Simulation summary

1. VSnS2Se2 (Pm), 2D slab, 2-layer-thick film: PBE+D3(BJ) cleaving energy 0.45 J m⁻²
2. HfSSe (P3m1), 2D slab, 3-layer-thick film: PBE+D3(BJ) cleaving energy 0.44 J m⁻²
3. InGaS2 (P-3m1), 2D slab, 3-layer-thick film: PBE+D3(BJ) cleaving energy 0.29 J m⁻²
4. alpha-PbO (P4/nmm), 2D slab, 4-layer-thick film: rev-vdW-DF2 cleaving energy 0.29 J m⁻²
5. BiVS2Se2 (Pm), 2D slab, 2-layer-thick film: PBE+D3(BJ) cleaving energy 0.50 J m⁻²
6. In3AlGa2S3Se3 (Cm), sheet, 1 layer: PET-MAD-S 1.6+D3(BJ) (machine-learned potential) cleaving energy 0.32 J m⁻²
7. BiSbSeTe2 (C2/m), sheet, 2 layers: PET-OMat-S+D3(BJ) (machine-learned potential) cleaving energy 0.40 J m⁻²
8. MoSeTe (P3m1), 2D slab, 1-layer: PBE+D3(BJ) cleaving energy 0.60 J m⁻²
9. HfSeTe (P3m1), 2D slab, 1-layer: optB86b-vdW cleaving energy 0.38 J m⁻²
10. Sb2Te3 (Pnma), 2D slab, 1-layer: PBE+D3(BJ) cleaving energy 0.45 J m⁻²
11. 3R-WS2, 2D slab, 1-layer: PBEsol+D3(BJ)-ATM+SOC cleaving energy 0.72 J m⁻²
12. CuAl2S4 (R3m), 2D slab, 2-layer-thick film: PBE+D3(BJ) cleaving energy 0.83 J m⁻²